{"compound": "tetragonal Zr4Ru", "space_group": "No. 87", "method": "optPBE-vdW", "formation energy [eV per atom]": -0.27}
{"compound": "hexagonal V3ZnC2", "space_group": "No. 194", "method": "GGA-PBEsol", "formation energy [eV per atom]": -0.50}
{"compound": "Sc2AsN", "space_group": "P4/mmm", "method": "RPA@r2SCAN", "remark": "doubtful: it includes the strain energy of another functional's geometry", "formation energy [eV per atom]": -1.17}
{"compound": "rhombohedral V2C (vanadium hemicarbide)", "space_group": "No. 166", "method": "RPA@r2SCAN", "formation energy [eV per atom]": -0.42, "observed": "V2C (phase not stated): formation enthalpy -147.5 kJ/mol (298 K)"}
{"compound": "orthorhombic Nb3MoRu2", "space_group": "No. 65", "method": "HSE", "formation energy [eV per atom]": -0.38}
{"compound": "orthorhombic Ti2Zn2Sn", "space_group": "No. 65", "method": "vdW-DF3-opt1", "formation energy [eV per atom]": -0.27}
{"compound": "HfTi3Si2", "space_group": "P-3m1", "method": "LDA", "remark": "doubtful: it includes the strain energy of another functional's geometry", "formation energy [eV per atom]": -0.67}
{"compound": "rhombohedral Pt3STe3Se2", "space_group": "No. 146", "method": "HSE06+D3(BJ)", "formation energy [eV per atom]": -0.48}
{"compound": "SnPt2S2Te3Se", "space_group": "Cm", "method": "LDA", "remark": "doubtful: it includes the strain energy of another functional's geometry", "formation energy [eV per atom]": -0.34}
{"compound": "orthorhombic Zn2HfO4", "space_group": "No. 74", "method": "r²SCAN", "formation energy [eV per atom]": -2.47}
{"compound": "trigonal CdSe (cadmium(II) selenide)", "space_group": "No. 154", "method": "LDA", "formation energy [eV per atom]": -0.46, "observed": "CdSe (P63mc): formation enthalpy -136 kJ/mol"}
{"compound": "ZrNbTiN3", "space_group": "P6322", "method": "GGA-PBEsol", "formation energy [eV per atom]": -1.40}
{"compound": "YRhPdZn", "space_group": "F-43m", "method": "GGA-PBEsol", "formation energy [eV per atom]": -0.65}
{"compound": "tetragonal BaCuGaSn2", "space_group": "No. 107", "method": "GGA-PBEsol", "formation energy [eV per atom]": -0.47}
{"compound": "InAl4N2As3", "space_group": "R3m", "method": "HSE", "formation energy [eV per atom]": -0.42}
{"compound": "YScF6", "space_group": "Fm-3m", "method": "PET-MAD-S 1.6+D3(BJ) (machine-learned potential)", "formation energy [eV per atom]": -4.35}